Simulation summary

compound; system; method; remark; vacuum-aligned VBM at K (upper-side vacuum) [eV]; layer 1 character of the valence-band maximum (bottom layer = 1) [%]; layer 2 character of the valence-band maximum (bottom layer = 1) [%]; E_CBM(K) − E_vac (top side) [eV]; layer 1 contribution to the CBM (layers counted from the bottom) [%]; layer 2 contribution to the CBM (layers counted from the bottom) [%]
parallel bilayer of GaSe-type AlS on H-MoTe2 in AbA CaaC stacking; stacking written from the bottom layer up, anion sites capitalized, lattice mismatch fully accommodated by strain; r2SCAN+rVV10; not checked against measurements; -5.013; 100; 0.00; -4.037; 7; 93